Computed values

When the (11-20) Ni2GaSbO6 surface [R3] (outermost layer O, subsurface O and O, from the bulk band edges) is calculated with HSE, the electron affinity is 5.39 eV.
We ran HSE on Sn on Ga's site in β-Ga2O3 [C2/m] and found that its net spin moment (charge +1) is 0 μB.